oxygen vacancy (V_O) close to the interface between amorphous HfO2 and amorphous In2O3, at a depth of 0.5 Å in amorphous In2O3 from interface 2, with 1 Hf and 2 In nearest neighbors; HSE06 (remark: one site in one model; one charge is only metastable; a nearby site is lower; a lower state of another sort isn't counted; not converged with the cell's size; a lower structure may be missing; this method missed its lab check; includes rebonding); Franck–Condon (vertical) transition level from charge +1 to +2, above E_v of a-In2O3: 1.23 eV; structural relaxation energy after vertical charging, q = +1 to q = +2: 2.02 eV; ΔQ (+2/+1): 24.5 amu^½ Å